Calculated properties

Bismuth replacing germanium (site 3 of 3) in SnGe3SeTe3 [#8] (1 of 18 replaced) was studied in vdW-DF2 (remark: doubtful: it includes the strain energy of another functional's geometry), where its substitutional energy equals 0.47 eV.
Within r2SCAN, Ag substituting for Cu (12-fold site) in Hf3Cu4Si2 [P-62m] (1 in 12) is found to have a N(E) within ~0.4 eV of EF of 0.315 states/eV per atom.
Within vdW-DF3-opt2, Y4PtIn3 [#123] is found to have a N(E) within ~0.2 eV of EF of 0.642 states/eV per atom.
Within HSE06, Sb substituting for Hf in CaLa2HfO6 [R3] (1 in 4) is found to have a substitutional energy of 7.89 eV.
Within optB86b-vdW, a neutral silver vacancy (site 2 of 3) in Ag5Al [#123] (silver-rich, 24 atoms/cell) (remark: doubtful: it includes the strain energy of another functional's geometry) is found to have a formation energy of 0.88 eV.
Within LDA, a neutral hydrogen interstitial in NiAgCu2 [#139] (32-atom simulation cell) is found to have a N(E) within ~0.4 eV of EF of 0.567 states/eV per atom.
Within HSE06@PBE, the (010) surface of SnGe4Te5 [#8] (d_slab = 8.4 Å) is found to have a calculated band gap of 0.83 eV.
The (001) surface of Zr3Al2O [P4132] (3.7 Å film) was studied in PBEsol, where its work function Φ equals 3.48 eV.